Task: estimate the DD-PBE0 on HSE06 geometries result for a C interstitial defect paired with a substitutional Pt dopant (C_i–Pt_Si) in silicon (charge +1, spin 1/2, about Cs symmetry, nucleus: Si with 4 Si at 2.32 to 2.36 Å, 3.29 Å from the atom with the most spin, mean of 2 alike) (remark: the isotropic part lacks core polarization).
Answer: isotropic hyperfine interaction with the ²⁹Si nucleus -43.3 MHz and ²⁹Si anisotropic hyperfine parameter b (with A∥ = a + 2b) -5.90 MHz

Q: What does r2SCAN on HSE06 geometries give for an Ir-on-Si substitution (Ir_Si) in alpha-quartz silica [#154] (charge +2, spin 1/2, about C2 symmetry, nucleus: Si with 4 O at 1.58 to 1.74 Å, 3.23 Å from the atom with the most spin, mean of 2 alike) (remark: the isotropic part lacks core polarization)?
A: The isotropic hyperfine interaction with the ²⁹Si nucleus is 1.75 MHz and the ²⁹Si anisotropic hyperfine parameter b (with A∥ = a + 2b) is -0.42 MHz.

Q: What does r2SCAN on HSE06 geometries give for a vacancy of Si next to interstitial F in 4H-SiC [P63mc] (4H polytype, charge -2, spin 1/2, on the quasi-cubic site of Si, about Cs symmetry, nucleus: Si with 4 C at 1.86 to 1.89 Å, 4.55 Å from the atom with the most spin, mean of 2 alike) (remark: rough, as it's sensitive to the k-mesh; the isotropic part lacks core polarization)?
A: The isotropic hyperfine interaction with the ²⁹Si nucleus is -2.71 MHz and the ²⁹Si anisotropic hyperfine parameter b (with A∥ = a + 2b) is -1.70 MHz.

Task: estimate the PBEsol on HSE06 geometries result for a P-on-Si substitution paired with a C-on-N substitution (P_Si–C_N) in β-silicon nitride [#176] (charge +1, spin 1/2, on the N site with 3 Si at a mean 1.73 Å, about Cs symmetry, nucleus: Si with 4 N at 1.73 to 1.75 Å, 3.4 Å from the atom with the most spin, mean of 2 alike) (remark: the isotropic part lacks core polarization).
Answer: isotropic hyperfine interaction with the ²⁹Si nucleus 2.67 MHz and ²⁹Si anisotropic hyperfine parameter b (with A∥ = a + 2b) -0.46 MHz